Calculations on the δ-Ni2Si(100) slab in which one Si atom 0.6 Å below the Ni-terminated surface is replaced by As (indexed with b < a < c, As off-site after relaxation) with BEEF-vdW on rescaled rev-vdW-DF2 geometries (remark: the same calculation in rev-vdW-DF2 missed its lab check on pure metals) yield an impurity segregation energy, E(this site) − E(same site type 3.5 Å deep) of -1.31 eV.
Calculations on a single S_Rh defect on a site 0.7 Å under the stepped (211) surface of Rh (optimized geometry has S off its nominal site) with r2SCAN+rVV10 on rescaled rev-vdW-DF2 geometries (remark: the same calculation in rev-vdW-DF2 missed its lab check on pure metals; the slab may have a lower magnetic state; metastable, as a structure with a displaced host atom lies over 1 eV lower; reference state: run without spin, though it may be magnetic) yield an impurity segregation energy, E(this site) − E(same site type 4.5 Å deep) of -2.22 eV.
With r2SCAN, we obtain for W substituting for Ru at the I2 intrinsic stacking fault on (0001) in elemental ruthenium (Ru) in P63/mmc, #194 (remark: not checked against measurements) an E_seg at the site nearest the fault plane, negative for binding of -0.086 eV.
Calculations on Pt-site Li at the (111) ISF in platinum (Pt) in Fm-3m, #225 with r2SCAN (remark: not checked against measurements) yield an E_seg at the site nearest the fault plane, negative for binding of 0.054 eV and an E_seg at the most stable site near the fault, negative for binding of -0.046 eV.